First-principles data

We ran r2SCAN on a (100) slab of Ge1 In4 S3 in I4/mmm, #139 (5.6 Å thick layer) (remark: doubtful) and found that its average DOS within approximately ±0.2 eV of the Fermi level is 0.241 states/eV per atom. We ran MACE-MPA-0 (machine-learned potential) on Ag3 Au1 Mg2 Y2 in I4mm, #107 and found that its v_t (polycrystal) is 1.858 km/s and its Debye characteristic temperature from elastic data is 223.1 K. We ran LAK on a neutral hafnium-on-ruthenium antisite (HfRu) in Al1 Cr1 Hf1 Ru1 in F-43m, #216 (32 atoms/cell) (remark: doubtful: the moment doesn't fit the electron count, so bands are partly filled on this k-mesh) and found that its total magnetization of the cell is 21.77 μ_B and its max. atomic spin moment m_s is 3.344 μ_B. When a (010) slab of Ba2 Ca3 Sr2 in P-1, #2 (17.0 Å thick layer) is calculated with PBEsol, the work function Φ is 2.69 eV. We ran PBEsol on the (11-20) surface of CdAl4Sb4S in R3m (8.7 Å film) and found that its theoretical bandgap is 0.94 eV. We ran mBEEF on Lu substituting for Ta (site 1 of 2) in 6R-TaS2 in R3m (1 in 8) (remark: doubtful: it includes the strain energy of another functional's geometry) and found that its substitutional energy is -1.63 eV. When substitutional arsenic on the tellurium site (AsTe) (next to 3 Hf) in a sheet of Hf3 Te8 Ti1 (sublattice concentration 1/24) is calculated with LDA (remark: doubtful: it includes the strain energy of another functional's geometry), the substitutional energy is 0.60 eV. We ran r2SCAN on Be7 Cu8 Fe1 in Cmmm, #65 (mid pair) and found that its average DOS within approximately ±0.4 eV of the Fermi level is 0.319 states/eV per atom, its spin polarization near the Fermi level is -23.64 %, its total magnetization of the cell is 5.429 μ_B and its max. atomic spin moment m_s is 2.797 μ_B. We ran HSE12s on a (001) film of MgCd4O5 (about 9 Å thick, with Zn for the outermost Cd) and found that its ionization potential is 6.63 eV. When substitutional silicon on the aluminum site (SiAl) (site 1 of 2) in Al2 As8 Ga5 In1 in R3m, #160 (sublattice concentration 1/6) is calculated with LDA, the theoretical energy separation between the highest filled and lowest empty states is 0.000 eV. When a neutral Al interstitial in Y3Ir2NiAl3 in P31m (27-atom cell, from the pure elements) is calculated with LAK (remark: doubtful: it includes the strain energy of another functional's geometry), the formation energy is 2.61 eV. We ran r2SCAN on a (11-20) slab of As1 C2 Hf4 S1 in P-6m2, #187 (8.4 Å thick layer) and found that its mean nearest-neighbour (NN) spacing is 2.317 Å, its height difference between the highest and lowest nuclei in the film is 7.611 Å and its smallest interatomic separation is 2.176 Å. We ran HSE06 on the (010) surface of Ga3AlSeTe5 in Cm (8.3 Å film) and found that its mean nearest-neighbour (NN) spacing is 2.502 Å, its height difference between the highest and lowest nuclei in the film is 7.772 Å and its smallest interatomic separation is 2.332 Å. When the (100) surface of SrAl2Te4 in P4/nbm (12.3 Å film) is calculated with PBEsol, the CBM depth below vacuum is 3.74 eV. When substitutional indium on the titanium site (InTi) in Hf1 S8 Ti1 Zr2 in P3m1, #156 (sublattice concentration 1/4) is calculated with LDA, the theoretical largest E_g near the Fermi energy is 0.299 eV and the theoretical energy separation between the highest filled and lowest empty states is 0.000 eV. When C1 Mo2 Ta1 in P6_3/mmc, #194 is calculated with r2SCAN+SOC, the average DOS within approximately ±0.2 eV of the Fermi level is 0.684 states/eV per atom.